DFT results

r2SCAN ΔSCF on r2SCAN+rVV10 geometries run on pristine Cu(111), Sb atom (bonded to 3 Cu of the surface) of reacted SbI3 (split into Sb (on Cu) and 3 × I (on Cu)), at a coverage of 1.14/nm² (remark: its lab check passed, but had no case like this; its calibration, in a metal, may not carry over; other products may be lower) finished: Sb 3d5/2 binding energy (referenced to the Fermi level, calibrated to one measured line) = 526.94 eV